## Nb4CP3 [Pmmm, orthorhombic]
PBEsol results
computed bandgap: 0.00 eV